DFT results

crystal & space group & system & functional & remark & E_form [eV] \\
\hline
Al5GaP3Sb3 & P1 & neutral Va(Al) defect (site 4 of 5), supercell size: 24 atoms, reference: pure elements & LDA & doubtful & 1.77 \\
AuP2Tl & R3m & neutral Va(Au) defect, supercell size: 28 atoms, reference: pure elements & PET-MAD-S 1.6 (machine-learned potential) & - & -1.09 \\